Simulation summary

ωB97X-D3(BJ) gives the transition state of the gas-phase abstraction SiH(N(CH3)2)3 + NH2 → SiH(N(CH2)(CH3))(N(CH3)2)2 + NH3 (on the doublet surface) a r(C–H) for the bond being broken of 1.23 Å, a MBO(C–H) for the breaking bond of 0.69, a r(N–H) for the bond being formed of 1.45 Å and a Mayer bond order of the forming N-H bond of 0.35.

ωB97X-D3(BJ) gives the reactant complex of the gas-phase abstraction Pt(CH3)2(cod) + F → Pt(CH2)(CH3)(cod) + HF (doublet; cod: 1,5-cyclooctadiene) a d(C–H) for the bond broken by the reaction of 1.10 Å, a Mayer bond order (MBO) of the C–H bond cleaved during the reaction of 0.95, a fluorine–hydrogen distance for the bond that the reaction forms of 2.52 Å and a MBO(F–H) for the bond formed during the reaction of 0.00.

ωB97X-D3(BJ) gives the product complex of the gas-phase abstraction Co(tmeda)Cl2 + NH2 → Co(CH3N(CH2)CH2CH2N(CH3)CH3)Cl2 + NH3 (triplet; tmeda: tetramethylethylenediamine) (remark: spin-contaminated) a d(C–H) for the bond broken by the reaction of 3.20 Å, a Mayer bond order (MBO) of the C–H bond cleaved during the reaction of 0.00, a nitrogen–hydrogen distance for the bond that the reaction forms of 1.01 Å and a MBO(N–H) for the bond formed during the reaction of 0.97.

ωB97X-D3(BJ) gives the transition state of the gas-phase abstraction Ga(C2H5)3 + Cl → Ga(CH3CH)(C2H5)2 + HCl (doublet path) a r(C–H) for the bond being broken of 1.63 Å, a MBO(C–H) for the breaking bond of 0.24, a r(Cl–H) for the bond being formed of 1.40 Å and a Mayer bond order of the forming Cl-H bond of 0.71.

ωB97X-D3(BJ) predicts that the transition state of the gas-phase abstraction SiH(N(CH3)2)3 + H → SiH(N(CH2)(CH3))(N(CH3)2)2 + H2 (on the doublet surface) has a r(C–H) for the bond being broken of 1.27 Å, a MBO(C–H) for the breaking bond of 0.60, a forming H-H bond distance of 1.06 Å and a H-H Mayer bond order (forming bond) of 0.36.

ωB97X-D3(BJ) predicts that the abstraction reaction NH2 + Ir(Me-amd)(CO)2 → NH3 + Ir(CH3NC(CH2)NCH3)(CO)2 (gas phase) (Me-amd: N,N'-dimethylacetamidinate) has a reacting C-H bond length in reactant 1 of 1.10 Å, a MBO(C–H) for the reacting bond in the first reactant of 0.94, an Ir Hirshfeld charge (first reactant) of 0.06 e and a Hirshfeld (stockholder) charge on the carbon atom at the site of reaction in the first reactant of -0.10 e.

ωB97X-D3(BJ) predicts that the gas-phase abstraction Cu(dmap)_2 + CH3 → Cu(CH3N(CH3)CH2C(CH3)O)(dmap) + CH4, dmap = 1-dimethylamino-2-propoxide (dmap: 1-dimethylamino-2-propoxide) has a reacting C-H bond length in reactant 1 of 1.12 Å, a MBO(C–H) for the reacting bond in the first reactant of 0.91, a Cu Hirshfeld charge (first reactant) of 0.57 e and a Hirshfeld (stockholder) charge on the carbon atom at the site of reaction in the first reactant of -0.01 e.

ωB97X-D3(BJ) predicts that the transition state of the gas-phase abstraction Ni(tmeda)Cl2 + F → Ni(CH3N(CH2)CH2CH2N(CH3)CH3)Cl2 + HF (doublet path; tmeda: tetramethylethylenediamine) (remark: spin-contaminated) has a r(C–H) for the bond being broken of 1.16 Å, a MBO(C–H) for the breaking bond of 0.77, a r(F–H) for the bond being formed of 1.59 Å and a Mayer bond order of the forming F-H bond of 0.15.